DFT results

Formula, Symmetry, System, Method, ΔEf [eV/atom], experiment
trigonal Ag, "P-3m1, no. 164", -, LDA, 0.1, -
tetragonal KAs3O6, "I-4, no. 82", -, HSE, -1.3, -
tetragonal Sr8Hf3Ge5O24, "P4/m, no. 83", -, r²SCAN, -2.9, -
WO3, Pmn21, -, r²SCAN+U, -2.2, "WO3 (monoclinic, P21/c): formation enthalpy = -842.7 kJ/mol (298 K)"
monoclinic BaHf6N8, "P2/m, no. 10", -, r²SCAN+rVV10, -1.9, -
tetragonal CaNd4Sb4Te, "I4/mmm, no. 139", -, r²SCAN, -1.5, -
tetragonal Ti4Nb4W4Tl3, "I4/mmm, no. 139", -, r²SCAN, 0.0, -
tetragonal Sc4Ir3Hg3, "P4/mmm, no. 123", -, r²SCAN, -0.8, -
orthorhombic Mn2FeOs5, "Amm2, no. 38", -, r²SCAN, 0.0, -
trigonal CuNb8Si2S16F6, "P-3m1, no. 164", -, vdW-DF3-opt2, -1.6, -
Hf2MoC3, P-3m1, no spin, r²SCAN, -0.7, -
monoclinic SiPSe, "P21/c, no. 14", -, r²SCAN+rVV10, -0.3, -